First-principles data

PBE+D3(BJ) predicts that TaMoS2Te2 in P3m1 (+2.4% biaxial strain in the (0001) plane) has an a of 3.472 angstrom, a cell length c of 12.63 angstrom, a ρ_calc of 7.511 g cm⁻³, an average nearest-neighbor distance of 2.562 angstrom, a shortest bond length from Mo to its first coordination sphere of 2.451 angstrom and a longest Mo–neighbour distance in the first coordination sphere of 2.734 angstrom.

r²SCAN predicts that CuAl2 in I4/mmm (-1.2% biaxial strain in the (001) plane) has an a of 2.712 angstrom, a cell length c of 11.40 angstrom, a ρ_calc of 4.657 g cm⁻³, an average nearest-neighbor distance of 2.610 angstrom, a shortest bond length from Al to its first coordination sphere of 2.610 angstrom and a longest Al–neighbour distance in the first coordination sphere of 2.886 angstrom. When unstrained CuAl2 (θ' (tetragonal), I4/mmm) is measured, a = 4.04 Å. When unstrained CuAl2 (θ, tetragonal, I4/mcm) is measured, the density is 4.34 g/cm³.

GGA-PBEsol gives BiS2 in C2/m (-0.8% uniaxial strain along [100]) an a of 15.63 angstrom, a length of lattice vector b of 4.007 angstrom, a cell length c of 11.19 angstrom, a ρ_calc of 6.540 g cm⁻³, an average nearest-neighbor distance of 2.453 angstrom and a shortest bond length from S to its first coordination sphere of 2.053 angstrom.

GGA-PBEsol gives RuCoNi₂Si₈ in R3m an a of 3.805 angstrom, a cell length c of 38.09 angstrom, a ρ_calc of 5.237 g cm⁻³, an average nearest-neighbor distance of 2.313 angstrom, a shortest bond length from Ni to its first coordination sphere of 2.309 angstrom and a longest Ni–neighbour distance in the first coordination sphere of 2.390 angstrom.